calcium yttrium rhodium germanide CaYRh$_4$Ge$_4$ [P4/mmm] / r2SCAN meta-GGA / EFG tensor eigenvalue V$_{zz}$ for Rh -1.33 ×10²¹ V/m² / (V$_{xx}$ − V$_{yy}$)/V$_{zz}$ at the Rh site 0.34
intermetallic BaZnGa [P$\bar{1}$] / r2SCAN meta-GGA / EFG tensor eigenvalue V$_{zz}$ for Ba 5.04 ×10²¹ V/m² / (V$_{xx}$ − V$_{yy}$)/V$_{zz}$ at the Ba site 0.65 / magnitude of C$_Q$(Ba) 28.8 MHz / Ba NQR frequency ν$_{NQR}$ (highest line) 15.4 MHz / EFG tensor eigenvalue V$_{zz}$ for Zn -6.73 ×10²¹ V/m² / (V$_{xx}$ − V$_{yy}$)/V$_{zz}$ at the Zn site 0.61
Pu2Ti2O7 [C2/m] / r2SCAN+U / EFG tensor eigenvalue V$_{zz}$ for Ti 3.21 ×10²¹ V/m² / (V$_{xx}$ − V$_{yy}$)/V$_{zz}$ at the Ti site 0.10 / magnitude of C$_Q$(Ti) 19.1 MHz / Ti NQR frequency ν$_{NQR}$ (highest line) 4.10 MHz
barium tungsten oxide Ba$_3$W$_2$O$_9$ [R$\bar{3}$m] / r2SCAN meta-GGA / EFG tensor eigenvalue V$_{zz}$ for W 12.7 ×10²¹ V/m² / (V$_{xx}$ − V$_{yy}$)/V$_{zz}$ at the W site 0.00
AuAlSe2 [P21/m] / r2SCAN+rVV10 / EFG tensor eigenvalue V$_{zz}$ for Al -2.18 ×10²¹ V/m² / (V$_{xx}$ − V$_{yy}$)/V$_{zz}$ at the Al site 0.25 / magnitude of C$_Q$(Al) 7.74 MHz / Al NQR frequency ν$_{NQR}$ (highest line) 2.29 MHz
C2 Ga1 Sb1 Ti4 [P$\bar{6}$m2] / r2SCAN meta-GGA / EFG tensor eigenvalue V$_{zz}$ for Sb -26.7 ×10²¹ V/m² / (V$_{xx}$ − V$_{yy}$)/V$_{zz}$ at the Sb site 0.00 / magnitude of C$_Q$(Sb) 350 MHz / Sb NQR frequency ν$_{NQR}$ (highest line) 105 MHz
Ba2GaSi3 [Fmmm] / r2SCAN meta-GGA / EFG tensor eigenvalue V$_{zz}$ for Ga -1.34 ×10²¹ V/m² / (V$_{xx}$ − V$_{yy}$)/V$_{zz}$ at the Ga site 0.13 / magnitude of C$_Q$(Ga) 5.56 MHz / Ga NQR frequency ν$_{NQR}$ (highest line) 2.79 MHz
C1 O5 Y6 [C2/m] / r2SCAN meta-GGA / EFG tensor eigenvalue V$_{zz}$ for C -0.07 ×10²¹ V/m² / (V$_{xx}$ − V$_{yy}$)/V$_{zz}$ at the C site 0.43
yttrium zirconium oxide Y$_3$ZrO$_6$ [R$\bar{3}$] / r2SCAN meta-GGA / EFG tensor eigenvalue V$_{zz}$ for Y -6.69 ×10²¹ V/m² / (V$_{xx}$ − V$_{yy}$)/V$_{zz}$ at the Y site 0.93
cesium rubidium zinc arsenide CsRbZn$_2$As$_2$ [P$\bar{3}$m1] / r2SCAN+rVV10 / EFG tensor eigenvalue V$_{zz}$ for Cs -15.5 ×10²¹ V/m² / (V$_{xx}$ − V$_{yy}$)/V$_{zz}$ at the Cs site 0.00 / magnitude of C$_Q$(Cs) 1.29 MHz / Cs NQR frequency ν$_{NQR}$ (highest line) 0.276 MHz / EFG tensor eigenvalue V$_{zz}$ for Rb -5.36 ×10²¹ V/m² / (V$_{xx}$ − V$_{yy}$)/V$_{zz}$ at the Rb site 0.00
intermetallic Rh$_6$IrGa [P4/mmm] / r2SCAN meta-GGA / EFG tensor eigenvalue V$_{zz}$ for Ga -0.41 ×10²¹ V/m² / (V$_{xx}$ − V$_{yy}$)/V$_{zz}$ at the Ga site 0.00 / magnitude of C$_Q$(Ga) 1.68 MHz / Ga NQR frequency ν$_{NQR}$ (highest line) 0.839 MHz
zirconium titanium nitride ZrTiN$_2$ [I4$_1$/amd] / r2SCAN meta-GGA / EFG tensor eigenvalue V$_{zz}$ for Zr 2.55 ×10²¹ V/m² / (V$_{xx}$ − V$_{yy}$)/V$_{zz}$ at the Zr site 0.00 / magnitude of C$_Q$(Zr) 10.9 MHz / Zr NQR frequency ν$_{NQR}$ (highest line) 3.26 MHz / EFG tensor eigenvalue V$_{zz}$ for Ti -2.10 ×10²¹ V/m² / (V$_{xx}$ − V$_{yy}$)/V$_{zz}$ at the Ti site 0.00
Y3HfZr2N6 [C2/m] / r2SCAN meta-GGA / EFG tensor eigenvalue V$_{zz}$ for Hf 1.91 ×10²¹ V/m² / (V$_{xx}$ − V$_{yy}$)/V$_{zz}$ at the Hf site 0.07 / magnitude of C$_Q$(Hf) 156 MHz / Hf NQR frequency ν$_{NQR}$ (highest line) 33.4 MHz / EFG tensor eigenvalue V$_{zz}$ for Zr 1.23 ×10²¹ V/m² / (V$_{xx}$ − V$_{yy}$)/V$_{zz}$ at the Zr site 0.01
B1 Nb3 Si1 [Cmcm] / r2SCAN meta-GGA / EFG tensor eigenvalue V$_{zz}$ for Si 0.50 ×10²¹ V/m² / (V$_{xx}$ − V$_{yy}$)/V$_{zz}$ at the Si site 0.28 / EFG tensor eigenvalue V$_{zz}$ for B -0.28 ×10²¹ V/m² / (V$_{xx}$ − V$_{yy}$)/V$_{zz}$ at the B site 0.61 / magnitude of C$_Q$(B) 0.279 MHz / B NQR frequency ν$_{NQR}$ (highest line) 0.148 MHz
Ge2 Li3 Pa1 Se6 [C2/m] / r2SCAN meta-GGA / EFG tensor eigenvalue V$_{zz}$ for Pa 9.57 ×10²¹ V/m² / (V$_{xx}$ − V$_{yy}$)/V$_{zz}$ at the Pa site 0.17 / EFG tensor eigenvalue V$_{zz}$ for Ge -0.71 ×10²¹ V/m² / (V$_{xx}$ − V$_{yy}$)/V$_{zz}$ at the Ge site 0.22 / magnitude of C$_Q$(Ge) 3.39 MHz / Ge NQR frequency ν$_{NQR}$ (highest line) 0.563 MHz
intermetallic RhInGa [Pnma] / r2SCAN meta-GGA / EFG tensor eigenvalue V$_{zz}$ for Ga -5.06 ×10²¹ V/m² / (V$_{xx}$ − V$_{yy}$)/V$_{zz}$ at the Ga site 0.66 / magnitude of C$_Q$(Ga) 20.9 MHz / Ga NQR frequency ν$_{NQR}$ (highest line) 11.2 MHz
rubidium sodium iridium oxide Rb$_3$NaIrO$_6$ [R$\bar{3}$c] / r2SCAN meta-GGA / EFG tensor eigenvalue V$_{zz}$ for Rb -4.91 ×10²¹ V/m² / (V$_{xx}$ − V$_{yy}$)/V$_{zz}$ at the Rb site 0.83 / magnitude of C$_Q$(Rb) 15.8 MHz / Rb NQR frequency ν$_{NQR}$ (highest line) 8.79 MHz / EFG tensor eigenvalue V$_{zz}$ for Na -1.68 ×10²¹ V/m² / (V$_{xx}$ − V$_{yy}$)/V$_{zz}$ at the Na site 0.00
TbPt4In [F-43m] / r2SCAN meta-GGA / EFG tensor eigenvalue V$_{zz}$ for Tb 0.00 ×10²¹ V/m² / EFG tensor eigenvalue V$_{zz}$ for In 0.00 ×10²¹ V/m²
intermetallic La$_2$YMg$_9$ [R$\bar{3}$m] / r2SCAN meta-GGA / EFG tensor eigenvalue V$_{zz}$ for La -6.38 ×10²¹ V/m² / (V$_{xx}$ − V$_{yy}$)/V$_{zz}$ at the La site 0.00 / magnitude of C$_Q$(La) 31.8 MHz / La NQR frequency ν$_{NQR}$ (highest line) 6.81 MHz
erbium copper germanide Er$_3$Cu$_4$Ge$_4$ [Immm] / r2SCAN meta-GGA / EFG tensor eigenvalue V$_{zz}$ for Cu -1.72 ×10²¹ V/m² / (V$_{xx}$ − V$_{yy}$)/V$_{zz}$ at the Cu site 0.73 / magnitude of C$_Q$(Cu) 9.15 MHz / Cu NQR frequency ν$_{NQR}$ (highest line) 4.97 MHz
B6 Cd1 O18 Sr6 Zr1 [R$\bar{3}$] / r2SCAN meta-GGA / EFG tensor eigenvalue V$_{zz}$ for Zr 3.23 ×10²¹ V/m² / (V$_{xx}$ − V$_{yy}$)/V$_{zz}$ at the Zr site 0.00 / magnitude of C$_Q$(Zr) 13.8 MHz / Zr NQR frequency ν$_{NQR}$ (highest line) 4.13 MHz / EFG tensor eigenvalue V$_{zz}$ for B 2.67 ×10²¹ V/m² / (V$_{xx}$ − V$_{yy}$)/V$_{zz}$ at the B site 0.35
intermetallic Ta$_2$NbW$_5$ [I4/mmm] / r2SCAN meta-GGA / EFG tensor eigenvalue V$_{zz}$ for Ta 2.02 ×10²¹ V/m² / (V$_{xx}$ − V$_{yy}$)/V$_{zz}$ at the Ta site 0.00 / magnitude of C$_Q$(Ta) 155 MHz / Ta NQR frequency ν$_{NQR}$ (highest line) 33.2 MHz / EFG tensor eigenvalue V$_{zz}$ for Nb -1.45 ×10²¹ V/m² / (V$_{xx}$ − V$_{yy}$)/V$_{zz}$ at the Nb site 0.00
CsCdCmTe3 [Cmcm] / r2SCAN+rVV10 / EFG tensor eigenvalue V$_{zz}$ for Cs 2.55 ×10²¹ V/m² / (V$_{xx}$ − V$_{yy}$)/V$_{zz}$ at the Cs site 0.34 / magnitude of C$_Q$(Cs) 0.211 MHz / Cs NQR frequency ν$_{NQR}$ (highest line) 0.045 MHz / EFG tensor eigenvalue V$_{zz}$ for Cd -5.43 ×10²¹ V/m² / (V$_{xx}$ − V$_{yy}$)/V$_{zz}$ at the Cd site 0.31
intermetallic MnPt$_4$Al$_3$ [R$\bar{3}$m] / r2SCAN meta-GGA / EFG tensor eigenvalue V$_{zz}$ for Mn -0.57 ×10²¹ V/m² / (V$_{xx}$ − V$_{yy}$)/V$_{zz}$ at the Mn site 0.00 / magnitude of C$_Q$(Mn) 4.54 MHz / Mn NQR frequency ν$_{NQR}$ (highest line) 1.36 MHz